At the DFT (PBEsol) level, W3MoRu2 [Cmmm] (on the lattice of Nb3MoRu2) shows a density of states N(E) averaged over approximately E_F ± 0.2 eV of 0.931 states/eV per atom.

At the DFT-LDA level, TaNbSi3C5 [#156] (at p = 6 GPa) (remark: doubtful: the average over energy may be far from the value at the Fermi level itself, and can even change the other way) shows a density of states N(E) averaged over approximately E_F ± 0.2 eV of 0.355 states/eV per atom.

According to DFT-LDA, MnIrCoGe [F-43m] (at 9 GPa) has a density of states N(E) averaged over approximately E_F ± 0.2 eV of 0.523 states/eV per atom, an avg. Fermi velocity v_F of 3.339 10⁵ m/s, an electron spin polarization in an energy window around E_F of -2.72 % and a largest on-site spin moment of 3.157 Bohr magnetons.

According to SCAN+rVV10, LaInSiSn [#47] (at the lattice parameters of LaInGaSn) has a density of states N(E) averaged over approximately E_F ± 0.2 eV of 0.482 states/eV per atom.

At the HISS level, ordered In0.5AlGa0.5NSb [#6] shows a density of states N(E) averaged over approximately E_F ± 0.2 eV of 0.084 states/eV per atom.

At the DFT (PBEsol) level, NiAs-type AlAs [P63/mmc] (+2% uniaxial strain along [0001], other dimensions held) shows a density of states N(E) averaged over approximately E_F ± 0.2 eV of 0.237 states/eV per atom, an avg. Fermi velocity v_F of 6.068 10⁵ m/s, an E_strain of 3.017 meV/atom and a σ_uniaxial (tensile > 0) of 2.936 GPa.

At the r2SCAN meta-GGA level, Ta2CrMn2Co [#12] shows a density of states N(E) averaged over approximately E_F ± 0.2 eV of 1.203 states/eV per atom.

At the BEEF-vdW level, LaPdAgGa2 [#119] shows a density of states N(E) averaged over approximately E_F ± 0.2 eV of 0.833 states/eV per atom.

At the DFT (PBEsol) level, NiFe2ZnN [#123] shows a density of states N(E) averaged over approximately E_F ± 0.2 eV of 0.751 states/eV per atom, an electron spin polarization in an energy window around E_F of -20.31 %, a G_VRH of 97.48 GPa, a Young's modulus E in the Hill approximation of 251.1 GPa, a single-crystal elastic constant C11 of 376.0 GPa and a single-crystal elastic constant C12 of 87.83 GPa.

At the MS-B86bl level, In3P2As [P-3m1] (-1% uniaxial strain along [0001]) shows a density of states N(E) averaged over approximately E_F ± 0.2 eV of 0.455 states/eV per atom.

According to r²SCAN+SOC, copper monotelluride (CuTe) [#160] has a density of states N(E) averaged over approximately E_F ± 0.2 eV of 0.630 states/eV per atom.

According to DFT (PBEsol), Ba2RuRhGe2 [#115] (uniaxial strain ε = -1% along [100]) has a density of states N(E) averaged over approximately E_F ± 0.2 eV of 0.602 states/eV per atom, an E_strain of 0.784 meV/atom and a σ_uniaxial (tensile > 0) of -0.944 GPa.

According to r²SCAN+rVV10, Ni2AgZn [#123] has a density of states N(E) averaged over approximately E_F ± 0.2 eV of 0.396 states/eV per atom and an avg. Fermi velocity v_F of 5.038 10⁵ m/s.

According to DFT (PBEsol), Zr2TiS2Se4 [#156] has a density of states N(E) averaged over approximately E_F ± 0.2 eV of 0.138 states/eV per atom.

According to HISS, MoRu2Cu [P4/mmm] has a density of states N(E) averaged over approximately E_F ± 0.2 eV of 0.307 states/eV per atom and an avg. Fermi velocity v_F of 6.146 10⁵ m/s.

According to optB88-vdW, lanthanum dibromide (LaBr2) [#160] (biaxial ε_∥ = -1.2%, (0001) plane) (remark: doubtful: the average over energy may be far from the value at the Fermi level itself, and can even change the other way) has a density of states N(E) averaged over approximately E_F ± 0.2 eV of 1.508 states/eV per atom.

At the vdW-DF level, hexagonal Sb2Te [P-3m1] (+1.6% uniaxial strain along [1-100]) shows a density of states N(E) averaged over approximately E_F ± 0.2 eV of 0.068 states/eV per atom, an E_strain of 1.394 meV/atom and a σ_uniaxial (tensile > 0) of 0.637 GPa.

According to optB86b-vdW, Hf2PdNi3Al2 [#115] has a density of states N(E) averaged over approximately E_F ± 0.2 eV of 0.678 states/eV per atom.

At the optB88-vdW level, Au2Ga2S3Se [P3m1] (at 3 GPa) shows a density of states N(E) averaged over approximately E_F ± 0.2 eV of 0.395 states/eV per atom.

According to rev-vdW-DF2, ZrAgCuSn [F-43m] (on the lattice of ZrRhCuSn) has a density of states N(E) averaged over approximately E_F ± 0.2 eV of 0.468 states/eV per atom and an avg. Fermi velocity v_F of 4.529 10⁵ m/s.

According to DFT (PBEsol), LuNi4Ge [F-43m] has a density of states N(E) averaged over approximately E_F ± 0.2 eV of 0.833 states/eV per atom, a free-carrier plasma energy averaged over all directions of 3.164 eV and a mean ρ_0 × λ over crystal directions of 14.39 10⁻¹⁶ Ω m².

At the DFT (PBEsol) level, Zn3Al [P63/mmc] shows a density of states N(E) averaged over approximately E_F ± 0.2 eV of 0.289 states/eV per atom.

According to DFT (PBEsol), SnGe3 [R3m] (-0.5% biaxial strain in the (0001) plane) has a density of states N(E) averaged over approximately E_F ± 0.2 eV of 0.068 states/eV per atom, an E_strain of 0.530 meV/atom and an average in-plane normal stress (+ tensile, − compressive) of -0.671 GPa.

According to HSE06 hybrid DFT, Ni3In [#221] (uniaxial strain ε = +2% along [110]) has a density of states N(E) averaged over approximately E_F ± 0.2 eV of 0.325 states/eV per atom, an electron spin polarization in an energy window around E_F of -6.30 %, a largest on-site spin moment of 0.628 Bohr magnetons, an E_strain of 2.173 meV/atom and a σ_uniaxial (tensile > 0) of 2.124 GPa.

According to revTPSS, PdSn2 [#225] (uniaxial strain ε = -1.5% along [001]) has a density of states N(E) averaged over approximately E_F ± 0.2 eV of 0.388 states/eV per atom, an avg. Fermi velocity v_F of 9.555 10⁵ m/s, an E_strain of 0.862 meV/atom and a σ_uniaxial (tensile > 0) of -0.795 GPa.

According to r²SCAN+rVV10, Sn2Cd3Se2Te3 [#160] has a density of states N(E) averaged over approximately E_F ± 0.2 eV of 0.138 states/eV per atom.

At the DFT (PBEsol) level, W4Cu3 [P6/mmm] (on the lattice of Nb4Cu3) shows a density of states N(E) averaged over approximately E_F ± 0.2 eV of 0.898 states/eV per atom.

At the r²SCAN+SOC level, BaLa2Zn2 [#65] shows a density of states N(E) averaged over approximately E_F ± 0.2 eV of 1.345 states/eV per atom.

According to HSE06 hybrid DFT, Sr2AuAl [#160] has a density of states N(E) averaged over approximately E_F ± 0.2 eV of 0.648 states/eV per atom and an avg. Fermi velocity v_F of 4.649 10⁵ m/s.

At the MS2 level, Cr3Ge [Pm-3n] (-3% biaxial strain in the (001) plane, other dimensions held) shows a density of states N(E) averaged over approximately E_F ± 0.2 eV of 0.679 states/eV per atom, an E_strain of 45.18 meV/atom and an average in-plane normal stress (+ tensile, − compressive) of -22.55 GPa.

At the OFR2 level, PbGe5 [#44] shows a density of states N(E) averaged over approximately E_F ± 0.2 eV of 0.067 states/eV per atom.

At the DFT-LDA level, beta-WB [Cmcm] (-1.2% uniaxial strain along [010]) shows a density of states N(E) averaged over approximately E_F ± 0.2 eV of 0.394 states/eV per atom and an avg. Fermi velocity v_F of 6.694 10⁵ m/s.